Computed values

compound	case	method	remark	result
Ru(0001) slab with a BH adsorbate layer	1.02 nm² cell	rev-vdW-DF2	-	integral formation energy per adsorbate at 21.6 nm⁻², BH3(g)/H2(g) references -1.55 eV; integral formation energy per adsorbate at 23.6 nm⁻², BH3(g)/H2(g) references -1.45 eV
an adlayer of C2H5 on Mo(110)	1.12 nm² cell	rev-vdW-DF2	-	integral formation energy per adsorbate at 6.2 nm⁻², CH4(g)/H2(g) references 0.80 eV; integral formation energy per adsorbate at 8.0 nm⁻², CH4(g)/H2(g) references 1.11 eV; integral formation energy per adsorbate at 8.9 nm⁻², CH4(g)/H2(g) references 1.34 eV
an adlayer of TiCp on Si-terminated C54-TiSi2(111)	1.82 nm² cell	optB88-vdW//rev-vdW-DF2	not checked against measurements; a forced packing, past saturation	adsorbate formation energy averaged over the layer, 4.4 nm⁻², with chemical potentials set by Ti(s), CH4(g) and H2(g) 4.02 eV
NH2-covered Mo/Si-terminated tetragonal MoSi2(110)	1.25 nm² cell	optB88-vdW//rev-vdW-DF2	not checked against measurements	integral formation energy per adsorbate at 0.8 nm⁻², NH3(g)/H2(g) references -0.91 eV; integral formation energy per adsorbate at 3.2 nm⁻², NH3(g)/H2(g) references -0.78 eV; integral formation energy per adsorbate at 5.6 nm⁻², NH3(g)/H2(g) references -0.68 eV; integral formation energy per adsorbate at 7.2 nm⁻², NH3(g)/H2(g) references -0.63 eV; integral formation energy per adsorbate at 8.8 nm⁻², NH3(g)/H2(g) references -0.57 eV